Formula  Symmetry  Method  Net moment [μB per atom]
Ce₂TeS₂  P3̄m1  r²SCAN+rVV10  0.00